Simulation summary

single Co adatom on Cu(111) with Zr in a quarter of its top layer / transition-state theory on PBEsol with r2SCAN+rVV10's prefactor (remark: not checked against measurements; the adatom is metastable, as it's lower once it enters or rearranges the surface; functionals disagree on its spin; the added element's arrangement is assumed; the prefactor is assumed, and may be tenfold off) / rate per path of exchange with a surface atom (25 °C): 8.7 s⁻¹ / rate per path of exchange with a surface atom (100 °C): 2000 s⁻¹ / rate per path of exchange with a surface atom (250 °C): 940000 s⁻¹ / rate per path of exchange with a surface atom (400 °C): 2.9e+07 s⁻¹
lone Zn ad-atom on Au(100) / transition-state theory on RPBE with r2SCAN+rVV10's prefactor (remark: the same calculation in r2SCAN+rVV10 missed its lab check on barriers; the prefactor is assumed, and may be tenfold off) / rate per path of exchange with a surface atom (25 °C): 5.4e+10 s⁻¹ / rate per path of exchange with a surface atom (100 °C): 1.4e+11 s⁻¹
a single Fe adatom on Ir(100) / transition-state theory on PBEsol with r2SCAN+rVV10's prefactor (remark: the same calculation in r2SCAN+rVV10 missed its lab check on barriers; the prefactor is assumed, and may be tenfold off) / rate per path of exchange with a surface atom (25 °C): 2e-13 s⁻¹ / rate per path of exchange with a surface atom (100 °C): 2.4e-08 s⁻¹ / rate per path of exchange with a surface atom (250 °C): 0.016 s⁻¹ / rate per path of exchange with a surface atom (400 °C): 26 s⁻¹
isolated W adatom on Al(111) with 0.25 ML of W substituted into the surface layer / transition-state theory on RPBE (remark: not checked against measurements; the adatom is partly embedded, or the surface buckles under it; the added element's arrangement is assumed; the prefactor is assumed, and may be tenfold off) / rate per path of exchange with a surface atom (25 °C): 12000 s⁻¹ / rate per path of exchange with a surface atom (100 °C): 830000 s⁻¹ / rate per path of exchange with a surface atom (250 °C): 1.2e+08 s⁻¹ / rate per path of exchange with a surface atom (400 °C): 1.9e+09 s⁻¹
a single Mo adatom on W(211) / transition-state theory on PBEsol (remark: the same calculation in r2SCAN+rVV10 missed its lab check on barriers; the prefactor is assumed, and may be tenfold off) / rate per path of exchange with a surface atom (25 °C): 7.5e-20 s⁻¹
adsorbed Ru monomer on a pseudomorphic Cu double layer on Rh(111) / transition-state theory on r2SCAN+rVV10 (remark: not checked against measurements; the program warned about an electronic state; the slab's magnetism may be an artefact; the added element's arrangement is assumed; the prefactor is assumed, and may be tenfold off) / rate per path of exchange with a surface atom (25 °C): 850000 s⁻¹ / rate per path of exchange with a surface atom (100 °C): 2.6e+07 s⁻¹ / rate per path of exchange with a surface atom (250 °C): 1.3e+09 s⁻¹ / rate per path of exchange with a surface atom (400 °C): 1.3e+10 s⁻¹
single Co adatom on Ru(1 ML, pseudomorphic)/Ta(110) / transition-state theory on PBEsol (remark: not checked against measurements; it's partly embedded in the top layer; functionals disagree on its spin; the clean slab's structure differs between functionals; the added element's arrangement is assumed; the prefactor is assumed, and may be tenfold off) / rate per path of exchange with a surface atom (25 °C): 120 s⁻¹ / rate per path of exchange with a surface atom (100 °C): 21000 s⁻¹ / rate per path of exchange with a surface atom (250 °C): 8.5e+06 s⁻¹ / rate per path of exchange with a surface atom (400 °C): 2.5e+08 s⁻¹
adsorbed Ni monomer on two Ni monolayers grown pseudomorphically on Ru(0001) / transition-state theory on r2SCAN+rVV10 (remark: not checked against measurements; a lower route may have been missed; it's partly embedded in the top layer; the added element's arrangement is assumed; the prefactor is assumed, and may be tenfold off) / rate per path of exchange with a surface atom (25 °C): 4.4e+10 s⁻¹ / rate per path of exchange with a surface atom (100 °C): 1.5e+11 s⁻¹
lone W ad-atom on Mo(100) / transition-state theory on r2SCAN+rVV10 with PBEsol's prefactor (remark: this method missed its lab check on barriers; the slab's magnetism may be an artefact; the prefactor is assumed, and may be tenfold off) / rate per path of exchange with a surface atom (25 °C): 1e-13 s⁻¹ / rate per path of exchange with a surface atom (100 °C): 1.3e-08 s⁻¹ / rate per path of exchange with a surface atom (250 °C): 0.0087 s⁻¹ / rate per path of exchange with a surface atom (400 °C): 15 s⁻¹
isolated molybdenum adatom on the (0001) surface of titanium subjected to 3% tensile biaxial strain / transition-state theory on RPBE with PBEsol's prefactor (remark: not checked against measurements; functionals disagree on its spin; the prefactor is assumed, and may be tenfold off) / rate per path of exchange with a surface atom (25 °C): 11000 s⁻¹ / rate per path of exchange with a surface atom (100 °C): 490000 s⁻¹ / rate per path of exchange with a surface atom (250 °C): 3.7e+07 s⁻¹ / rate per path of exchange with a surface atom (400 °C): 4.1e+08 s⁻¹
lone Ta ad-atom on Pt(100) / transition-state theory on r2SCAN+rVV10 (remark: this method missed its lab check on barriers; the adatom is metastable, as it's lower once it enters or rearranges the surface; the prefactor is assumed, and may be tenfold off; only a scale, as the barrier is under 3 kT) / rate per path of exchange with a surface atom (400 °C): 2e+11 s⁻¹
lone Si ad-atom on Fe(100) / transition-state theory on r2SCAN+rVV10 with RPBE's prefactor (remark: this method missed its lab check on barriers; the prefactor is assumed, and may be tenfold off) / rate per path of exchange with a surface atom (25 °C): 1.5e-07 s⁻¹ / rate per path of exchange with a surface atom (100 °C): 0.0013 s⁻¹ / rate per path of exchange with a surface atom (250 °C): 40 s⁻¹ / rate per path of exchange with a surface atom (400 °C): 12000 s⁻¹